DFT results

crystal & case & method & remark & shortest H–Cu interatomic distance [Å] & Bader charge q$_B$ of the H impurity [e] & normal expansion relative to the clean grain boundary [Å] \\
\hline
hydrogen at the Σ3 (111) coherent twin boundary with a [1$\bar{1}$0] tilt axis in fcc copper & interstitial, 6.02 solute atoms per nm² & r²SCAN & the solute's site lies off the boundary plane & 1.83 & -0.28 & 0.08 \\